Calculated properties

Compound, Space group, System, Functional, Remark, Result
tetragonal Zr-Ti-Li compound ZrTi3Li4, I4mm, -, PET-OMat-S (machine-learned potential), -, bulk modulus K 30 GPa
Ga5AlN5P, P3m1, -, MACE-MPA-0 (machine-learned potential), -, bulk modulus K 130 GPa
orthorhombic cobalt nickel silicide CoNi3Si8, Cmmm, "neutral missing Ni atom (site 2 of 2), pure-element reservoirs, 24-atom supercell", DFT-r2SCAN, doubtful: it includes the strain energy of another functional's geometry, defect formation enthalpy ΔHf 2.82 eV
rhombohedral Pb15SbS16, R3m, -, DFT-PBEsol, -, unit-cell parameter a 16.66 Å; unit cell dimension c 10.21 Å
orthorhombic hafnium orthosilicate (HfSiO4), Cmmm, "(010)-oriented surface, slab thickness = 9.8 Å", DFT-PBEsol, -, ionization potential 6.80 eV
orthorhombic hafnium titanium zirconium oxide Hf2TiZrO8, Amm2, -, PET-MAD-S 1.6 (machine-learned potential), doubtful: the cell and its end members may not have kept one structure, mixing enthalpy with respect to Amm2 Hf3ZrO8 and Amm2 Ti3ZrO8 24.37 meV/atom
monoclinic GeSi3O8, C2, -, BLYP, -, hole effective mass (harmonic mean over directions) 2.449 m₀
monoclinic lutetium aluminum gallium oxide LuAlGa2O6, Cm, -, DFT-PBEsol, -, average volume per atom 11.8 Å³ per atom
cubic Mg-Ag-Au compound Mg4Ag3Au, Im-3m, -, DFT-PBEsol, -, average DOS within approximately ±0.4 eV of the Fermi level 0.289 states/eV per atom; maximum zone-centre phonon frequency ω_max of the modelled cell 259.7 cm^-1; mixing enthalpy with respect to Pm-3m MgAu and Pm-3m MgAg -4.113 meV/atom
monoclinic Ga4AlP2N3, Cm, -, DFT-r2SCAN, -, calculated band gap Eg 0.38 eV
Ta2Mo2C3, Cm, -, PET-OMat-S (machine-learned potential), -, average volume per atom 11.9 Å³ per atom
BaPbHf2O6, I4mm, -, DFT-PBEsol, -, average volume per atom 14.3 Å³ per atom
orthorhombic W2GeSi3, Amm2, "(010)-oriented surface, slab thickness = 4.6 Å", DFT-PBEsol, -, WF 4.67 eV
tetragonal hafnia, -, "Ta on the Hf site, doped at 1 in 8, biaxially strained by +0.5% in the (001) plane", DFT-PBE, doubtful: it includes the strain energy of another functional's geometry, substitution energy E_sub 3.68 eV
rhombohedral Ga-Al compound GaAl, R-3m, "In on the Al site, 1/16 substitution", DFT (LDA), doubtful: it includes the strain energy of another functional's geometry, substitution energy E_sub 0.48 eV
Al3SbP2, Cc, -, DFT-PBE, -, volumetric mass density 3.109 g/cm3; average nearest-neighbour interatomic distance 2.431 Å; unit-cell parameter a 7.018 Å; b 12.18 Å; unit cell dimension c 7.003 Å; conventional unit cell angle β 109.2 deg
zincite (zinc(II) oxide), -, "(10-10)-oriented surface, slab thickness = 5.6 Å", DFT-PBEsol, -, surface energy σ 0.92 J/m^2
orthorhombic platinum copper oxide PtCuO2, Pmna, "(110)-oriented surface, slab thickness = 8.2 Å", DFT-PBEsol, -, average DOS within approximately ±0.2 eV of the Fermi level 0.637 states/eV per atom
orthorhombic Fe-Pt-Ni compound FePtNi, Imm2, -, EAM (force field), -, wavenumber of the lowest-lying optical phonon at the Brillouin zone centre (negative if imaginary) 109.9 cm^-1
rhombohedral Ag-Cu-Al compound AgCu2Al2, R3m, "Ga on the Al site (next to 3 Ag, 6 Al and 3 Cu), 1/14 substitution", DFT-PBE, -, unit-cell parameter a 2.829 Å; unit cell dimension c 31.89 Å; avg. dopant–NN distance (12 neighbors) 2.789 Å; relative change in mean atomic volume 0.180 %
monoclinic Ge5Si, Cm, "In on the Ge site (next to 2 Ge and 2 Si), doped at 1 in 25, biaxially strained by +1% in the (001) plane", GFN1-xTB (tight binding), -, calculated E_gap (HOMO-LUMO) 0.000 eV
orthorhombic iridium monosilicide, -, "(001)-oriented surface, slab thickness = 6.3 Å", DFT-PBEsol, -, average DOS within approximately ±0.2 eV of the Fermi level 0.474 states/eV per atom
orthorhombic Au-In-Ag-Sn compound Au2In4AgSn3, Amm2, -, DFT-PBE, doubtful, average DOS within approximately ±0.4 eV of the Fermi level 0.412 states/eV per atom
In2AlAs3, I-4m2, "(100) surface, 8.4 Å film", DFT-PBE, doubtful: it includes the strain energy of another functional's geometry, surface energy σ 0.51 J/m^2